Compound, Symmetry, System, Functional, Result
Ga2ZnGeO6, "P-6m2, No. 187", -, DFT (PBEsol), density of states within about 0.2 eV of the Fermi level 0.071 states/eV per atom
Ni2GeSi, P21, -0.8% biaxial strain in the (001) plane, PET-OMat-S (machine-learned potential), "energy relative to the unstrained cell 0.447 meV/atom; mean in-plane stress, positive in tension -0.735 GPa"